DFT results

hexagonal HoCd$_2$ [#191], (10$\bar{1}$0)-oriented surface, Cd termination above Ho; r2SCAN; Δz of surface Cd (positive away from the slab center) 0.10 Å